Ti3AuN (Pm-3m), +3% biaxial strain in the (001) plane, other dimensions held / HSE / net magnetic moment 0.27 μB/atom
CdIn2PbO6 (R3) / r²SCAN / hole mass (harmonic mean over directions) 2.391 m_e
ordered Na0.25Li0.5K0.25I (I-42m) / r²SCAN / formation energy -1.54 eV/atom
ordered Sc0.25Ga0.25Al0.5N (Pmm2), +1.5% equibiaxial strain in (001) / GGA-PBEsol / volume 11.7 Å³/atom
C2 Hf1 Si1 (P63mc), external pressure of 5 GPa / DD-r2SCANH / calculated band gap 1.76 eV
Br1 Ga1 I2 (C2/m), external pressure of 4.5 GPa / HSE06+D3 / lattice constant a 12.35 Å / lattice constant b 6.828 Å / lattice constant c 7.683 Å / density 5.247 g/cm³ / mean distance to the nearest neighbour 2.445 Å / shortest distance from I to its first shell of neighbours 2.442 Å
H1 Te2 Y1 (P21/m) / vdW-DF2 / volume 32.7 Å³/atom
Li3 S4 Sb1 (I-42m) / TPSSh / volume 21.7 Å³/atom
Na4SiCN4 (C2/m) / GGA-PBEsol (remark: doubtful) / mean electronic relative permittivity 3.462 / long-wavelength refractive index (mean over directions) 1.861
Cu1 Hf1 (P4/nmm), in the HfPd lattice / HSE / lowest optical phonon at the zone centre (negative if imaginary) 112.3 cm⁻¹
Lu3 O8 Y1 (Cm) / r2SCAN+D3(BJ) / volume 12.2 Å³/atom
zincblende MgTe / GGA-PBEsol / static dielectric constant 7.9; vs experiment: MgTe (β, wurtzite, P63mc): static permittivity = 6.1
B2 C1 La1 Pd2 (I4/mmm) / WC / density of states within about 0.2 eV of the Fermi level 0.367 states/eV per atom
TlF (P4/nmm), at 1 GPa / vdW-DF3-opt2 / lowest optical phonon at the zone centre (negative if imaginary) 39.30 cm⁻¹
InAlSb2 (P-4m2), -0.8% biaxial strain in the (001) plane / LAK / calculated band gap 0.77 eV
Br4 Cr1 Rb2 (I4/mmm) / MACE-MPA-0 (machine-learned potential) (remark: without LO-TO splitting) / highest zone-center phonon frequency 198 cm-1
Sr3AlO (Pm-3m) / vdW-DF-C09 / density of states within about 0.2 eV of the Fermi level 1.014 states/eV per atom
C (Fd-3m), +1.5% equibiaxial strain in (110) / r²SCAN / static dielectric constant 5.8; vs experiment: unstrained C (diamond, Fd-3m): static permittivity = 5.7 (CVD)
Ga4AlN5 (I-4m2) / TM / volume 11.2 Å³/atom
In5P4Sb (Cm) / r²SCAN / volume 27.4 Å³/atom
Ag1 Au1 Sn8 (C222), +2% biaxial strain in (100), no Poisson relaxation / r²SCAN / mean in-plane stress, positive in tension 2.349 GPa
As1 Ba5 P7 (Cm), in the Ca5AsP7 lattice / GGA-PBEsol (remark: doubtful: the gap is so narrow that the bands may be crossed or inverted) / calculated band gap 0.04 eV
In2 S1 Sn1 Te4 (P1) / PET-OMAD-S (machine-learned potential) / formation energy -0.19 eV/atom
Au2 Mg1 Mn1 N2 Ni4 (I4/mmm), -1% equibiaxial strain in (100) / GGA-PBEsol (remark: not the ground state) / net magnetic moment 0.35 μB/atom